Computed values

CH3C(C)CH* on Si-terminated TaSi2(10-12) / rev-vdW-DF2 / nearest-neighbour C_ads–Si_surf distance 1.87 Å / nearest-neighbour C_ads–Ta_surf distance 2.21 Å / longest carbon-carbon bond length in the adsorbate 1.51 Å / d_C–H of the adsorbed species 1.10 Å
gas-phase reaction GeCl3(NEtMe) → GeCl3(NHMe) + C2H4 / ωB97M-V//PBE0-D3(BJ) (remark: not checked against measurements) / enthalpy of activation, ΔH‡, at T = 298 K for one step 302.1 kJ mol⁻¹ / Δ‡G (one step, 298 K, 1 bar) 302 kJ mol⁻¹ / Δ‡G (one step, 500 K, 1 bar) 302 kJ mol⁻¹ / Δ‡G (one step, 700 K, 1 bar) 302 kJ mol⁻¹
AlMeCl2 adsorbed on bare Ge(100), with buckled dimers (p(2×2)), coverage 0.78 per nm², intact / r2SCAN+rVV10 (remark: this method missed its lab check; counts from the monomer, though the vapour can be largely dimers) / Ead (negative values indicate attraction to the surface) -1.69 eV
Ti-substituted Pca2₁ ZrO2, 6.25% of cation sites, (001) film at +3% biaxial strain, one quasi-random Zr30Ti2O64 cell, uniform polarization reversal with the polar and spacer layers swapping roles / DFT (PBEsol) (remark: not checked against measurements) / ΔE between final and initial polarization states, E_final − E_initial, with dopants kept on their original sites 0.0 meV per formula unit / spontaneous polarisation along c, taken as half the switched charge 36.5 μC/cm2
free-standing Hf0.5Zr0.5O2 slab (parent phase: monoclinic P21/c, orientation: (-111), cation layers: 5), Hf and Zr in alternate planes, with 1 × (O added as a peroxide) on each face per 44 Å² cell / r2SCAN+rVV10 (remark: not checked against measurements) / effective CN in cation plane 1, counted from the surface of higher vacuum energy 6.2 / effective CN in cation plane 2, counted from the surface of higher vacuum energy 6.8 / effective CN in cation plane 3, counted from the surface of higher vacuum energy 6.7 / effective CN in cation plane 4, counted from the surface of higher vacuum energy 6.8 / effective CN in cation plane 5, counted from the surface of higher vacuum energy 6.2
zinc-blende GaSb (F-43m), Cr on Ga's site / HSE06 hybrid DFT (remark: an unsure finite-size correction; unreliable, as a larger cell changes the relaxation energy greatly; this method missed its lab check on levels) / dFC (electron capture, initial charge state 0) 0.13 eV / avg. phonon energy (e⁻ capture at q = 0) 18 meV
sapphire (Al2O3), interstitial Ru atom, net spin 0 μB at charge +2 and 1 μB at charge +1 / r2SCAN meta-GGA (remark: such barriers missed their lab check, and real ones can be far lower) / electron capture barrier from Marcus theory (initial charge state +2) 0.12 eV / classical hole capture barrier at charge +1 from the configuration coordinate diagram 1.50 eV / Eb (Marcus), hole capture, q = +1 1.25 eV
regular In-O bond near the interface between a-Al2O3 and the bixbyite-structure In2O3(001) beneath it, 0.3 Å into the amorphous Al2O3 from interface 1, total charge 0, reaction: In-O + H2 → In-H + H-O / r2SCAN + transition-state theory with a kT/h prefactor (remark: one path at one site in one model; the bonds that change differ from those named; the products have a lower arrangement; not checked against measurements) / log10 kr (s⁻¹, ZPE-corrected, T = 125 °C) 5.9 / log10 kr (s⁻¹, ZPE-corrected, T = 400 °C) 9.0
CH3/Ir(211) / rev-vdW-DF2 / nearest-neighbour C_ads–Ir_surf distance 2.10 Å / nearest-neighbour H_ads–Ir_surf distance 1.87 Å / longest C–H bond in the adsorbed species 1.19 Å
gaseous Mo(C5H5)(CF3)(CO)3 (CF3 has SMILES F[C-](F)F), from the crystal with space group P1, 1 formula unit per primitive cell / rev-vdW-DF2 / molecular dipole moment 5.82 D / lowest ω_harm 34 cm⁻¹ / mean r(Mo–C) 2.223 Å
amorphous Si3N4 with 4.3 NH2 and 4.3 NH per nm², reaction [C2H3O2]* + Ru(EtCp)(NC4H4) → EtCp* + [C2H3O2]Ru(NC4H4) (Ru(EtCp)(NC4H4) = (ethylcyclopentadienyl)(pyrrolyl)ruthenium) at a full inhibitor layer of acetic acid (bound by AcOH + NH2* → C2H3O2* + NH3; 4.3 per nm²), less one molecule per cell,, 1.16 nm² cell, gas at 10 Pa / transition-state theory on ωB97M-V//r2SCAN+rVV10 (remark: not checked against measurements; from a constrained structure, not a true saddle; its edge-sharing tetrahedra may be unusually reactive; one patch of a glass that a learned potential made; the final products' energy is unknown; the slab has a lower form; with estimated vibrations) / log10 of net reaction events per site per second at 150 °C, disregarding competing reactions -52.2 / log10 of net reaction events per site per second at 250 °C, disregarding competing reactions -42.5 / log10 of net reaction events per site per second at 350 °C, disregarding competing reactions -36.0
borosilicate glass with four B for every 15 Si, containing one interstitial Li atom, charge +1, mean over cells / r2SCAN+rVV10 on r2SCAN geometries (remark: not checked against measurements; the glass is a bond-switching model) / energy barrier to migrate 10 Å from the most stable site 0.63 eV
monoclinic HfO2 (P21/c), Bi on Hf's site, net spin 0 μB at charge +1 and 1 μB at charge 0 / DD-r2SCAN (remark: one charge is never the lowest (negative U); the host also self-traps holes; such values missed their lab check) / vertical luminescence energy for valence-band hole capture, initial defect charge 0 1.46 eV / E_abs for hole photoemission to the valence band from q = +1 (vertical) 3.78 eV
monoclinic ZrO2 (P21/c), Mo on Zr's site, net spin 1 μB at charge +1 and 2 μB at charge 0 / HISS (remark: such barriers missed their lab check, and real ones can be far lower) / classical e⁻ capture barrier (CCD curve crossing, q_initial = +1) 0.87 eV / electron capture barrier from Marcus theory (initial charge state +1) 0.97 eV
RhTi2 (I4/mmm, No. 139) / PBEsol + Boltzmann transport with electron-phonon scattering (remark: the same calculation in r2SCAN missed its lab check) / ρa(295 K), phonon-limited 8.13 uOhm cm / electrical resistivity due to phonon scattering at 295 K, current along c 14.4 uOhm cm / resistivity due to phonon scattering at T = 295 K (1/σ_avg, with σ averaged over directions) 9.52 uOhm cm / electron mean free path at 295 K, ρλ/ρph 14.9 nm
gaseous In(iPr-fmd)2⁻, singlet, rearranged, anion of: bis(N,N'-diisopropylformamidinato)indium / ωB97X-D3(BJ) / In Hirshfeld charge 0.14 e
aqueous [Ru(H2PO4)(H2O)5]⁺, octahedral, singlet, ligand bound by 1 phosphoryl O, protonated at phosphoryl O ×2; ligand, in any protonation state: phosphate / B3LYP-D4/C-PCM with no outer waters / highest harmonic vibrational frequency 3802 cm⁻¹
cyclo[CCCH2CHCCCHCH]* on Al/Ir-terminated IrAl(110) / rev-vdW-DF2 / nearest-neighbour C_ads–Ir_surf distance 2.10 Å / nearest-neighbour C_ads–Al_surf distance 2.22 Å / longest carbon-carbon bond length in the adsorbate 1.54 Å
pristine AlN(10-10), surface Al atom (bonded to 3 N, and to C of the adsorbate; level with the adsorbate-free surface's top heavy atom) beside intact adsorbed AlMe2Cl, coverage 1.08 per nm² / r2SCAN ΔSCF on r2SCAN+rVV10 geometries (remark: its lab check passed, but had no case like this; at best metastable, as a reacted form is lower) / Al 2p3/2 relative binding energy (substrate line set to zero) 0.78 eV / Al 2p3/2 CLS in the initial-state approximation, relative to the substrate peak 0.65 eV / final-state (screening) contribution to the Al 2p3/2 binding energy shift from the substrate line 0.13 eV
clean (110) facet of W, reaction Hf(NO3)4 → HfN3O10* + O* + NO* (in which further bonds part too), 1.13 nm² cell, gas at 10 Pa / transition-state theory on r2SCAN+rVV10 (remark: this method missed its lab check on sticking probabilities; a lower, reacted state exists; an upper limit; no saddle was found; other bonds change too) / log10 of net reaction events per site per second at 150 °C, disregarding competing reactions 4.1 / log10 of net reaction events per site per second at 250 °C, disregarding competing reactions 4.0 / log10 of net reaction events per site per second at 350 °C, disregarding competing reactions 4.0 / log10 of net reaction events per site per second at 450 °C, disregarding competing reactions 4.0
the gas-phase dissociative electron attachment e⁻ + TaF5(py) → TaF4(py)⁻ + F, py: pyridine / B2GP-PLYP-D3(BJ)//ωB97X-D3(BJ) (remark: not checked against measurements; a ground state's spin is unsure) / thermochemical reaction threshold ΔE(0 K) 5.39 eV
Cu(100), with half a layer of Cl in fourfold hollows (c(2×2)), recoil ejection of Cl from the surface, kick along the outward normal to the Cl atom, which has 4 Cl-Cu bonds to the surface and is outermost, 1.01 nm² cell at 0 K / r2SCAN+rVV10 on r2SCAN geometries (remark: the same calculation in r2SCAN missed its lab check on differences between elements' cohesive energies) / frozen-geometry removal energy E_rem of neutral Cl 3.64 eV
Cu2O(100) surface bearing 5.6 bridging OH groups per nm², representing the native oxide of copper, reaction Si(nPr)(OMe)3 → Si(nPr)(OMe)2* + OMe* (Si(nPr)(OMe)3 = trimethoxy(propyl)silane), 1.43 nm² cell, gas at 10 Pa / transition-state theory on HSE06-D3(BJ)//r2SCAN+rVV10 (remark: r2SCAN+rVV10 missed its lab check on sticking probabilities; a lower path may exist; with estimated vibrations) / log10 of the surface reaction rate constant relative to the adsorbed state, k in s⁻¹, T = 250 °C -1.6
gaseous SiMe3(OPh), name: trimethyl(phenoxy)silane / PBE0-D3(BJ)//ωB97X-D3(BJ) (remark: not checked against measurements) / ionisation energy (vertical) 8.41 eV / adiabatic ionization energy 7.76 eV